DFT results

Calculations on a 4-atom Al cluster on a free monolayer of MoS2, with one top S in 16 missing (lowest form found, unreacted with the surface) with r2SCAN+rVV10 (remark: this method missed its lab check; each separated part has a vacancy of its own) yield a binding energy per atom against isolated adatoms (positive if bound) of 0.01 eV, an energy to detach one atom as an isolated adatom of 0.06 eV and an energy to split into adsorbed clusters of 2 and 2 atoms of -0.47 eV.
Calculations on a C atom (in C2H5; bonded to 2 H and C, and to Si of the surface) of reacted AlEt3 (split into C4H10Al (on Ni) and C2H5 (on Si)) on bare NiSi(010), in the setting Pnma, whose b is the shortest axis (coverage 0.89 per nm²) with r2SCAN ΔSCF on r2SCAN+rVV10 geometries (remark: its lab check passed, but had no case like this; the thin slab distorts; the surface is metastable, as it has a lower form; other products may be lower) yield a core-level C 1s binding energy (from the Fermi level, calibrated to one measured line) of 283.81 eV.